DFT results

zirconium molybdenum nitride ZrMoN₂ in P6̄m2
functional: r2SCAN
unit-cell parameter a: 3.639 Å
c-axis length: 4.467 Å

HfNbO4 in P-421m
functional: r2SCAN
electronic density of states near the Fermi level (within about 0.4 eV): 0.568 states/eV per atom

potassium strontium beryllium fluoride K₂SrBe₂F₈ in R3̄m, aluminum dopant on a beryllium site (Al_Be), 1 in 8
functional: r2SCAN
substitution energy E_sub: 3.56 eV

silver tetracyanoborate in P4̄3m
functional: TASK
calculated maximum gap around the Fermi energy: 4.979 eV
calculated energy gap between occupied and unoccupied states: 4.979 eV

Cs2VCl4Br2 in I4/mmm
functional: r2SCAN
formation energy from the elements: -1.81 eV atom⁻¹

CdSnO2 in P1
functional: HSE06+D3(BJ)
calculated maximum gap around the Fermi energy: 2.040 eV
calculated energy gap between occupied and unoccupied states: 2.040 eV

Ta2Co in I4/mcm, Pb substituting for Ta, 6.25% Pb
functional: PBEsol
electronic density of states near the Fermi level (within about 0.4 eV): 0.940 states/eV per atom

Sc-Fe-Al compound Sc₄FeAl₃ in P4/mmm, (110) face, 9.1 Å film
functional: HSE06
magnetic moment per atom: 0.18 Bohr magnetons per atom

cobalt monosilicide in Pnma, (100) face, 7.9 Å film
functional: rMS-RPBEl
remark: doubtful: it includes the strain energy of another functional's geometry
surface formation energy: 2.78 J m-2

Sn₂Si₅C₂Ge₅ in P1, neutral vacancy on the carbon sublattice (V_C) (next to 3 Si and 1 Sn), 28-atom cell
functional: HISS
electronic density of states near the Fermi level (within about 0.4 eV): 0.132 states/eV per atom

Mg-Au-In compound Mg₃Au₂In in Pmc2₁
functional: vdW-DF2
electronic density of states near the Fermi level (within about 0.4 eV): 0.300 states/eV per atom

Cu3Au-type VPt₃, (311) face, 3.5 Å film
functional: HSE06
remark: doubtful: it includes the strain energy of another functional's geometry
surface formation energy: 2.24 J m-2

H₃CdSI₃ in P1, nanosheet, 2 layers
functional: GAM
remark: doubtful
VBM depth below vacuum: 5.19 eV

KNa2P in Fm-3m
functional: LDA
remark: doubtful: it includes the strain energy of another functional's geometry
formation energy from the elements: -0.37 eV atom⁻¹

CsLiCuAgBr₄ in C2
functional: MACE-MPA-0+D3(BJ) (machine-learned potential)
cell volume per atom: 31.4 Å3/atom

In₆P₂As₃Sb in P4̄m2, tellurium dopant on an antimony site (Te_Sb), 1 in 4
functional: r2SCAN
substitution energy E_sub: 0.10 eV

ordered LaTe₀.₇₅S₀.₂₅ in R3̄m, yttrium dopant on a lanthanum site (Y_La) (next to 6 Te), 1 in 16
functional: HSE06
remark: doubtful: it includes the strain energy of another functional's geometry
substitution energy E_sub: 0.53 eV

WReS4 in Pmmn
functional: rVV10
bulk modulus: 52 GPa

manganese nickel nitride MnNiN₂ in I4̄2d, copper dopant on a nickel site (Cu_Ni), 1 in 8
functional: PBEsol
electronic density of states near the Fermi level (within about 0.4 eV): 0.684 states/eV per atom

Cs3TlK4S4 in Pm
functional: HSE06
remark: doubtful: it includes the strain energy of another functional's geometry
formation energy from the elements: -1.00 eV atom⁻¹

Ca-Sc-Ga compound CaSc₄Ga₅ in P4/mmm, (101) face, 9.9 Å film
functional: r2SCAN+D3(BJ)-ATM+SOC
electron work function: 3.53 eV

cesium manganese tin telluride Cs₂MnSnTe₄ in P1̄, iron dopant on a manganese site (Fe_Mn), 1 in 4
functional: PBEsol
calculated energy gap between occupied and unoccupied states: 0.119 eV

barium zinc antimonide BaZn₂Sb₂ in P4/nmm, (100) face, 10.1 Å film
functional: r2SCAN+SOC
electronic density of states near the Fermi level (within about 0.2 eV): 0.342 states/eV per atom

silicon monoarsenide, nanosheet
functional: mBEEF
VBM depth below vacuum: 5.99 eV